At the level of a mean-field microkinetic model on rev-vdW-DF2 (worse than guessing on published processes), thermal ALD of CuAl2 on Al-terminated θ-CuAl2(001) from Cu(hfac)(cod), then AlH(CH3)2 (doses: 10 Pa for 2 s then 100 Pa for 10 s, with 5 s purges, cod: 1,5-cyclooctadiene, hfac: hexafluoroacetylacetonate) (remark: this model missed its lab check; the precursor already loosens a ligand as it lands; the model has no sink for the precursor's carbon, so any that stays limits growth; some by-products' volatility is assumed; saturation is unsure, as dense layers rebuild the surface; the cycles deposit an excess of the co-reactant's metal, with solid Al2O3 favoured; the co-reactant alone keeps depositing its own metal) shows a net Al deposition per ALD cycle at 200 °C of 3400 atoms/nm², a net Cu deposition per ALD cycle at 200 °C of 0.00 atoms/nm², a net Al deposition per ALD cycle at 400 °C of 1.1e+06 atoms/nm² and a net Cu deposition per ALD cycle at 400 °C of 0.00 atoms/nm². At the level of a mean-field microkinetic model on RPBE//rev-vdW-DF2 (worse than guessing on published processes), thermal ALD of Ni2Al3 on Al-terminated Ni2Al3(10-11) from Ni(CH2CHCH2)Cp, then AlI3, then H2 (doses: 10 Pa for 2 s then 100 Pa for 10 s then 100 Pa for 10 s, with 5 s purges) (remark: this model missed its lab check; growth from the precursor alone may be false; the model has no sink for the precursor's carbon, so any that stays limits growth; no growth of Ni2Al3; that may be false, as this functional puts deposition too far uphill; not yet steady) shows a net Al deposition per ALD cycle at 100 °C of -0.026 atoms/nm², a net Ni deposition per ALD cycle at 100 °C of -0.0096 atoms/nm², a net Al deposition per ALD cycle at 200 °C of -0.018 atoms/nm² and a net Ni deposition per ALD cycle at 200 °C of -0.0092 atoms/nm². According to a mean-field microkinetic model on optB88-vdW//rev-vdW-DF2 (worse than guessing on published processes), thermal ALD of CuAl on Al/Cu-terminated η2-CuAl(001) (axes b < c < a) from [CuI]3, then Al(CH3CH(CH2)CH3)3 (doses: 10 Pa for 2 s then 100 Pa for 10 s, with 5 s purges) (remark: this model missed its lab check; growth may be false or begin too cold, as the functionals may put it too far downhill; growth from the precursor alone may be false; unlimited, CVD-like growth from an endless supply of gas, off the film's composition, with solid CuI favoured; the amount may depend on the film's assumed reach; the co-reactant alone keeps depositing its own metal; the outcome rests on a by-product's vapour pressure, which is very unsure) has a net Al deposition per ALD cycle at 100 °C of 98 atoms/nm² and a net Cu deposition per ALD cycle at 100 °C of 55 atoms/nm².